Calculated properties

We ran HSE06 on a vacancy–silicon defect pair (Vac_Zr–Si_Zr) in monoclinic ZrO2 [P21/c, #14] (remark: Si_Zr–v_Zr(-4) may not be converged; shallow levels aren't counted) and found that its lowest charge at which the defect is stable is -4 e.
We ran HSE06 on a boron–aluminum defect pair (B_Si–Al_Si) in α-quartz SiO2 [P3221, #154] (remark: shallow levels aren't counted) and found that its lowest charge at which the defect is stable is -2 e.